Simulation summary

Formula	Case	Method	Remark	Molecular ΔE_ads (negative for binding) [eV]
pristine Ru(0001)	bis(cyclopentadienyl)cobalt adsorbed on a full inhibitor layer of acetic acid (bound by AcOH → C2H3O2* + ½ H2; 7.6 per nm²), 1.57 nm² cell	rev-vdW-DF2//r2SCAN+rVV10	not checked against measurements	-0.30
pristine W(110)	WOCl4 adsorbed on a full inhibitor layer of butanethiol (bound by BuSH → C4H9S* + ½ H2; 6.1 per nm²), less one molecule per cell,, 1.48 nm² cell	rev-vdW-DF2//r2SCAN+rVV10	not checked against measurements; it binds more strongly between the inhibitors; the adsorbed precursor is ionized, so this holds only at about one per cell; the reference layer relaxed to a lower form	-1.46
pristine Cu(111)	trichloro(cyclopentadienyl)hafnium adsorbed on a full inhibitor layer of acetic acid (bound by AcOH → C2H3O2* + ½ H2; 6.7 per nm²), less one molecule per cell,, 1.48 nm² cell	rev-vdW-DF2//r2SCAN+rVV10	not checked against measurements; the adsorbed precursor has a lower state, perhaps behind a barrier	-0.39
model SiOCH: methylated a-SiO2, 2.8 Si-CH3 nm⁻², 1.4 OH nm⁻²	(1,3-cyclohexadiene)(methylcyclopentadienyl)iridium adsorbed on a full inhibitor layer of (dimethylamino)trimethylsilane (bound by SiMe3(NMe2) + H* → SiC3H9* + C2H7N; 0.7 per nm²), 1.45 nm² cell	r2SCAN+rVV10	not checked against measurements; one patch of a glass that a learned potential made; the slab may have a lower form	-0.67